Computed values

DFT (r2SCAN) run on GeS (space group Amm2, #38), neutral vacant Ge site (4-fold site), 24-atom supercell, Ge-rich conditions (remark: doubtful: it includes the strain energy of another functional's geometry) finished: defect formation energy = 1.01 eV
SCAN+rVV10 run on CrSrLiF6 (space group P312, #149), neutral F interstitial, supercell size: 27 atoms, reference: pure elements (remark: doubtful: it includes the strain energy of another functional's geometry) finished: defect formation energy = -0.59 eV
DFT (r2SCAN) run on Nb2ScBa3O9 (space group P-3m1, #164), neutral antisite Sc on the Nb sublattice, supercell size: 45 atoms, reference: pure elements finished: defect formation energy = -2.88 eV
rVV10 run on Pt2SnS2Se4 (space group Cm, #8), neutral vacant Se site (site 1 of 4), supercell size: 36 atoms, reference: pure elements finished: defect formation energy = 1.75 eV
hybrid DFT (HSE06) run on SnIn3Au2 (space group P-4m2, #115), neutral vacant In site (site 1 of 3), supercell size: 24 atoms, reference: pure elements (remark: doubtful: it includes the strain energy of another functional's geometry) finished: defect formation energy = 0.69 eV
MACE-MPA-0 (machine-learned potential) run on Al2CuIr (space group Cmme, #67), neutral antisite Cu on the Al sublattice (14-fold site), supercell size: 32 atoms, reference: pure elements finished: defect formation energy = 1.55 eV
PET-OMat-S (machine-learned potential) run on In7AlP6As2 (space group R3m), neutral In vacancy (site 6 of 7), 48-atom cell, from the pure elements finished: defect formation energy = 2.61 eV
hybrid DFT (HSE06) run on NbTaN2 (space group P321, #150), neutral vacant N site (next to 3 Nb and 2 Ta), supercell size: 36 atoms, reference: pure elements (remark: doubtful: it includes the strain energy of another functional's geometry) finished: defect formation energy = 3.49 eV
PBEsol+D3 run on Cs2PbCl6 (space group P-3), neutral Cs vacancy, 27-atom cell, from the pure elements (remark: doubtful: it includes the strain energy of another functional's geometry) finished: defect formation energy = 6.72 eV
hybrid DFT (HSE06) run on Ni5Ir3Si8 (space group Cm, #8), neutral vacant Ni site (next to 2 Ir, 2 Ni and 6 Si), supercell size: 32 atoms, reference: pure elements (remark: doubtful: it includes the strain energy of another functional's geometry) finished: defect formation energy = 2.56 eV
PET-MAD-S 1.6 (machine-learned potential) run on SnIn3 (space group P4/mmm, #123), neutral B interstitial, 32-atom supercell, In-rich conditions finished: defect formation energy = 2.01 eV
SevenNet-l3i5+D3(BJ) (machine-learned potential) run on TiAl4GeO10 (space group Amm2, #38), neutral vacant O site (next to 3 Al and 1 Ti), supercell size: 48 atoms, reference: pure elements finished: defect formation energy = 5.88 eV
SOGGA run on InAuMg2 (space group P4/mmm, #123), neutral vacant Mg site, supercell size: 32 atoms, reference: pure elements (remark: doubtful: it includes the strain energy of another functional's geometry) finished: defect formation energy = 1.38 eV
MACE-MPA-0 (machine-learned potential) run on Pd3NiSe6 (space group R3), neutral Pd vacancy (site 3 of 3), 30-atom cell, from the pure elements finished: defect formation energy = 1.22 eV
DFT (PBEsol) run on SnGaPt4 (space group P4/mmm, #123), neutral antisite Pt on the Ga sublattice, supercell size: 24 atoms, reference: pure elements finished: defect formation energy = 2.94 eV
hybrid DFT (HSE06) run on Hf8CN7 (space group P2/m, #10), neutral vacant Hf site (site 4 of 4), supercell size: 32 atoms, reference: pure elements (remark: doubtful: it includes the strain energy of another functional's geometry) finished: defect formation energy = 4.73 eV
PET-MAD-S 1.6 (machine-learned potential) run on LaCu2Bi2S2O4 (space group I4/mmm), neutral Cu-on-S antisite, 33-atom cell, from the pure elements (remark: doubtful: it includes the strain energy of another functional's geometry) finished: defect formation energy = 2.18 eV
PET-OMAD-S (machine-learned potential) run on AlGa5PAs5 (space group Cm, #8), neutral vacant As site (site 3 of 5), supercell size: 36 atoms, reference: pure elements finished: defect formation energy = 2.92 eV
DFT-LDA run on Ga2ZnY (space group P4/mmm, #123), neutral vacant Y site, supercell size: 32 atoms, reference: pure elements (remark: doubtful: it includes the strain energy of another functional's geometry) finished: defect formation energy = 3.68 eV
DFT (r2SCAN) run on Ac2SiBr2, neutral Ac vacancy in a sheet, 35-atom cell, from the pure elements finished: defect formation energy = 5.45 eV
DFT (r2SCAN) run on InCa6O8 (space group Fm-3m, #225), neutral antisite In on the Ca sublattice, supercell size: 30 atoms, reference: pure elements finished: defect formation energy = 1.13 eV
MACE-MPA-0 (machine-learned potential) run on Pb8S3SeTe4 (space group R-3m, #166), neutral vacant Te site (site 2 of 2), supercell size: 32 atoms, reference: pure elements finished: defect formation energy = 1.80 eV
hybrid DFT (HSE06) run on CoRhZr4 (space group I422, #97), neutral B interstitial, supercell size: 24 atoms, reference: pure elements (remark: doubtful: it includes the strain energy of another functional's geometry) finished: defect formation energy = -0.39 eV
DFT (r2SCAN) run on Sn5Cu2AgAu4 (space group P3m1, #156), neutral vacant Sn site (site 2 of 5), supercell size: 36 atoms, reference: pure elements (remark: doubtful) finished: defect formation energy = 0.98 eV